DFT results

With Boltzmann equation in r2SCAN+U, with Cd's mass set to 24.3, we obtain for CdNi2O4 in I41/amd (temperature: 300, mass of: Cd, mass: 24.3) (remark: without scattering by spins) a κl,avg (300 K, BTE, r2SCAN+U, mass of one element modified) of 10.50 W/(m·K), a phonon thermal conductivity κph in the best heat-conducting direction at 300 K with the mass of one atomic species altered (Boltzmann transport, r2SCAN with a Hubbard U correction) of 11.58 W/(m·K), a lattice thermal conductivity along the least conductive direction at 300 K (BTE, r2SCAN+U, atomic mass of one element modified) of 8.33 W/(m·K), a ratio of highest to lowest directional lattice thermal conductivity at 300 K from the Boltzmann transport equation with r2SCAN+U and a modified atomic mass for one element of 1.39, an average isotopically pure lattice thermal conductivity at 300 K (BTE, r2SCAN+U, atomic mass of one element modified) of 10.61 W/(m·K) and an a-axis lattice thermal conductivity at 300 K (BTE, r2SCAN+U, atomic mass of one element modified) of 11.58 W/(m·K).

Calculations on MnIrO4 in I41md (temperature: 300, mass of: Ir, mass: 54.9) with Boltzmann equation in r2SCAN, with Ir's mass set to 54.9 yield an average frequency-normalised phonon broadening at 300 K from Boltzmann transport in r2SCAN with a modified mass for one element of 0.55 %, a relative coherence contribution to the lattice thermal conductivity at 300 K (BTE, r2SCAN, one element's mass changed) of 0.89 %, a relative weight of four-phonon processes in the scattering of heat-conducting phonons at 300 K after changing the mass of one atomic species (r2SCAN Boltzmann transport) of 2.2 % and a κ-weighted median phonon MFP at 300 K with mass substitution on one element (Boltzmann transport, r2SCAN meta-GGA) of 114.1 nm.

With r2SCANh, we obtain for HfTiO4 in P21212 a magnetic moment per atom of 0.00 μB per atom.

Calculations on AgCu2PSe4 (101) in I-42m with DFT (r2SCAN) yield a specific surface energy of 0.31 J/m^2.

With DFT (r2SCAN), we obtain for La3ZnO (150) in Cmcm a specific surface energy of 0.86 J/m^2.

Calculations on the (011) surface of La2ZnIrO6 in P21/c with DFT (r2SCAN) yield a specific surface energy of 1.28 J/m^2.

Calculations on MnFe2Ge2 in Pmma with DFT (r2SCAN) yield a maximum atomic magnetic moment μ_max of 3.51 μB, a magnetic polarization J of 0.00 T, an absolute DOS spin polarization at EF of 0.00 % and a ferromagnetic stabilization energy relative to the lowest competing magnetic order of -28 meV per magnetic atom.

With hybrid DFT (HSE06), we obtain for Cu2InAlS4 in I-4 a cell volume per atom of 20.1 A^3/atom.